DFT results

| Formula | Symmetry | Theory | Result |
|---|---|---|---|
| Ba5SrIn3 | #193 | DFT-r2SCAN | width of hyperbolic range 0.00 eV; mean interband ε2 from 800 to 2500 nm 20 |
| Na2Rh2GeSe6 | C2/m | DFT-r2SCAN | nearest neighbours (Rh–Se) 2.49 Å; nearest neighbours (Ge–Se) 2.55 Å; nearest neighbours (Na–Se) 2.99 Å |